formula, symmetry, method, remark, result
TaNb4Sb4, I4/m, r²SCAN+rVV10, -, "ratio of the second-largest to the largest principal plasma energy 0.82; total solar absorptance of a smooth, flat surface 47 %; visible light transmission (VLT) at 10 nm film thickness 25 %; −ε_1/ε_2 at 633 nm 0.00; reflectance (633 nm) 51 %; reflectance difference between polarizations at 633 nm 1 points"
Mo5SiB2 (T2), -, DFT-r2SCAN, -, "ratio of the second-largest to the largest principal plasma energy 0.90; total solar absorptance of a smooth, flat surface 33 %; visible light transmission (VLT) at 10 nm film thickness 28 %; −ε_1/ε_2 at 350 nm 0.00; reflectance (350 nm) 49 %; reflectance difference between polarizations at 350 nm 2 points"
Hg2Cd, I4/mmm, DFT-r2SCAN, -, "ratio of the second-largest to the largest principal plasma energy 0.85; total solar absorptance of a smooth, flat surface 21 %; visible light transmission (VLT) at 10 nm film thickness 29 %; −ε_1/ε_2 at 633 nm 1.57; reflectance (633 nm) 78 %; reflectance difference between polarizations at 633 nm 22 points"
Rh3Al4, R-3m, r²SCAN+D4, -, "ratio of the second-largest to the largest principal plasma energy 1; total solar absorptance of a smooth, flat surface 39 %; reflectance difference between polarizations at 1064 nm 6 points"
Ca2Rh12Sb7, P-6, DFT-r2SCAN, -, "ratio of the second-largest to the largest principal plasma energy 0.83; total solar absorptance of a smooth, flat surface 45 %; visible light transmission (VLT) at 10 nm film thickness 25 %; −ε_1/ε_2 at 633 nm 0.02; reflectance (633 nm) 55 %; reflectance difference between polarizations at 633 nm 5 points"
SrBi3O6, R-3, DFT-r2SCAN, "only rough, in a semimetal", ratio of the second-largest to the largest principal plasma energy 0.16
Cu2TeS2, C2/m, r²SCAN+rVV10, -, "ratio of the second-largest to the largest principal plasma energy 0.86; total solar absorptance of a smooth, flat surface 51 %; visible light transmission (VLT) at 200 nm film thickness 0.00 %; −ε_1/ε_2 at 555 nm 0.23; reflectance (555 nm) 53 %; reflectance difference between polarizations at 555 nm 48 points"
Hf4CN, Cmmm, r²SCAN+rVV10, -, "ratio of the second-largest to the largest principal plasma energy 0.75; total solar absorptance of a smooth, flat surface 51 %; visible light transmission (VLT) at 10 nm film thickness 35 %; −ε_1/ε_2 at 1064 nm 0.00; reflectance (1064 nm) 55 %; reflectance difference between polarizations at 1064 nm 16 points"
Hf3N, R-3c, DFT-r2SCAN, -, "ratio of the second-largest to the largest principal plasma energy 0.68; total solar absorptance of a smooth, flat surface 49 %; visible light transmission (VLT) at 10 nm film thickness 26 %; −ε_1/ε_2 at 633 nm 0.00; reflectance (633 nm) 48 %; reflectance difference between polarizations at 633 nm 2 points"
Sc8C3N, R-3m, DFT-r2SCAN, -, "ratio of the second-largest to the largest principal plasma energy 1; total solar absorptance of a smooth, flat surface 59 %; visible light transmission (VLT) at 10 nm film thickness 51 %; −ε_1/ε_2 at 633 nm 0.00; reflectance (633 nm) 41 %; reflectance difference between polarizations at 633 nm 5 points"
Ti6MoCo5, Immm, DFT-r2SCAN, -, "ratio of the second-largest to the largest principal plasma energy 0.97; total solar absorptance of a smooth, flat surface 44 %; visible light transmission (VLT) at 10 nm film thickness 15 %; −ε_1/ε_2 at 633 nm 0.00; reflectance (633 nm) 54 %; reflectance difference between polarizations at 633 nm 1 points"
Rh3Bi2S2, I213, DFT-r2SCAN, -, "ratio of the second-largest to the largest principal plasma energy 1; total solar absorptance of a smooth, flat surface 47 %; visible light transmission (VLT) at 200 nm film thickness 0.00 %; −ε_1/ε_2 at 555 nm 0.00; reflectance (555 nm) 50 %; reflectance difference between polarizations at 555 nm 0 points"
Co3Al2Si, P4/mmm, DFT-r2SCAN, -, "ratio of the second-largest to the largest principal plasma energy 1; total solar absorptance of a smooth, flat surface 49 %; visible light transmission (VLT) at 200 nm film thickness 0.00 %; −ε_1/ε_2 at 555 nm 0.00; reflectance (555 nm) 41 %; reflectance difference between polarizations at 555 nm 3 points"
CoGa3, P42/mnm, DFT-r2SCAN, -, "ratio of the second-largest to the largest principal plasma energy 0.95; total solar absorptance of a smooth, flat surface 51 %; visible light transmission (VLT) at 200 nm film thickness 0.00 %; −ε_1/ε_2 at 555 nm 0.00; reflectance (555 nm) 50 %; reflectance difference between polarizations at 555 nm 5 points"
La4Cu3Bi8, P-4m2, DFT-r2SCAN, -, "ratio of the second-largest to the largest principal plasma energy 1; total solar absorptance of a smooth, flat surface 45 %; visible light transmission (VLT) at 200 nm film thickness 0.00 %; −ε_1/ε_2 at 555 nm 0.00; reflectance (555 nm) 46 %; reflectance difference between polarizations at 555 nm 3 points"
alpha-Pt2Si, -, DFT-r2SCAN, -, "ratio of the second-largest to the largest principal plasma energy 0.66; total solar absorptance of a smooth, flat surface 33 %; visible light transmission (VLT) at 10 nm film thickness 27 %; −ε_1/ε_2 at 633 nm 0.36; reflectance (633 nm) 64 %; reflectance difference between polarizations at 633 nm 21 points"
Rh2Si, Pnma, r²SCAN+rVV10, -, "ratio of the second-largest to the largest principal plasma energy 0.88; total solar absorptance of a smooth, flat surface 39 %; visible light transmission (VLT) at 10 nm film thickness 22 %; −ε_1/ε_2 at 633 nm 0.15; reflectance (633 nm) 58 %; reflectance difference between polarizations at 633 nm 7 points"
Ti2TaAlC2, P63/mmc, DFT-r2SCAN, -, "ratio of the second-largest to the largest principal plasma energy 0.98; total solar absorptance of a smooth, flat surface 47 %; visible light transmission (VLT) at 10 nm film thickness 25 %; −ε_1/ε_2 at 633 nm 0.00; reflectance (633 nm) 51 %; reflectance difference between polarizations at 633 nm 5 points"
Mn2Pd5Zn, Pbam, DFT-r2SCAN, -, "ratio of the second-largest to the largest principal plasma energy 0.96; total solar absorptance of a smooth, flat surface 40 %; visible light transmission (VLT) at 200 nm film thickness 0.00 %; −ε_1/ε_2 at 555 nm 0.10; reflectance (555 nm) 59 %; reflectance difference between polarizations at 555 nm 3 points"
Ti4Mn3Rh, Pmmm, DFT-r2SCAN, -, "ratio of the second-largest to the largest principal plasma energy 0.94; total solar absorptance of a smooth, flat surface 42 %; visible light transmission (VLT) at 10 nm film thickness 21 %; −ε_1/ε_2 at 633 nm 0.00; reflectance (633 nm) 53 %; reflectance difference between polarizations at 633 nm 2 points"
YPdAl, Pnma, DFT-r2SCAN, -, "ratio of the second-largest to the largest principal plasma energy 0.92; total solar absorptance of a smooth, flat surface 40 %; visible light transmission (VLT) at 200 nm film thickness 0.00 %; −ε_1/ε_2 at 555 nm 0.23; reflectance (555 nm) 57 %; reflectance difference between polarizations at 555 nm 15 points"
MnFe4Ga, P-3m1, DFT-r2SCAN, -, "ratio of the second-largest to the largest principal plasma energy 0.97; total solar absorptance of a smooth, flat surface 40 %; visible light transmission (VLT) at 10 nm film thickness 26.8 %; −ε_1/ε_2 at 555 nm 0.18; reflectance (555 nm) 53 %; reflectance difference between polarizations at 555 nm 5 points"
ZrNbC2, R-3m, DFT-r2SCAN, -, "ratio of the second-largest to the largest principal plasma energy 0.94; total solar absorptance of a smooth, flat surface 48 %; visible light transmission (VLT) at 10 nm film thickness 49 %; −ε_1/ε_2 at 633 nm 0.00; reflectance (633 nm) 28 %; reflectance difference between polarizations at 633 nm 3 points"
Nb2Fe3Co, P63/mmc, DFT-r2SCAN, -, "ratio of the second-largest to the largest principal plasma energy 0.82; total solar absorptance of a smooth, flat surface 38 %; visible light transmission (VLT) at 10 nm film thickness 15 %; −ε_1/ε_2 at 633 nm 0.02; reflectance (633 nm) 62 %; reflectance difference between polarizations at 633 nm 1 points"